DFT results

[WC] VW4Ge2Si8 (Fmm2), neutral tungsten monovacancy (next to 1 Ge and 9 Si), 45-atom supercell, elemental reference states (remark: doubtful: it includes the strain energy of another functional's geometry): ΔEf = 3.26 eV
[PET-OMAD-S (machine-learned potential)] PbCd3SSe3 (Pmm2), neutral lead antisite on the sulfur site, 32-atom supercell, elemental reference states: ΔEf = 2.41 eV
[PBEsol] BaCu2Si (barium copper silicide) (R-3m), neutral copper monovacancy, 32-atom supercell, elemental reference states: ΔEf = 0.65 eV
[LDA] intermetallic Ag4Cu (C2/m), neutral silver monovacancy, supercell size: 30 atoms, chemical potential limit: Cu-rich (remark: doubtful: it includes the strain energy of another functional's geometry): ΔEf = 1.68 eV
[SOGGA] Sc3Ru4Si (P4/mmm), neutral Sc vacancy (14-fold site), 32-atom cell, from the pure elements (remark: doubtful: it includes the strain energy of another functional's geometry): ΔEf = 5.06 eV
[rev-vdW-DF2] ordered MoS0.5Te1.5 (P3m1), neutral tellurium monovacancy (site 3 of 3), 24-atom supercell, elemental reference states: ΔEf = 2.39 eV
[PBEsol] SrSbAsO6 (P312), neutral hydrogen interstitial, 27-atom supercell, elemental reference states: ΔEf = 0.86 eV
[SOGGA] SrMg2ScAu4 (R-3m), neutral Au-on-Mg antisite, 32-atom cell, from the pure elements: ΔEf = 0.37 eV